DFT results

HSE06 gives In₂PAs [P3m1] a theoretical band-gap energy of 0.76 eV. r²SCANh gives InAl₂B₂N₅ [R3m] a theoretical band-gap energy of 2.01 eV. mBJ predicts that γ-silver sulfoiodide has a theoretical band-gap energy of 1.45 eV. Measurements on Ag3SI (β, Pm-3m) find an optical gap of 1.11 eV (298 K, annealed, photoacoustic spectroscopy). HSE06 gives a sheet of HfS2 a theoretical band-gap energy of 2.13 eV.